DFT results

With optB88-vdW//rev-vdW-DF2, we obtain for the reaction Ru(chd)* → Ru* + chd* on Ru(0001) (chd: 1,3-cyclohexadiene) (remark: the same calculation in rev-vdW-DF2 missed its lab check) an activation energy (Ea) relative to the adsorbed reactant state of 0.64 eV.